crystal; space group; case; functional; IP [eV]
LiBeP (0001); P63/mmc; -; r2SCAN; 3.34
ZnAl2O4 spinel; Fd-3m; (100) surface; r2SCAN; 6.10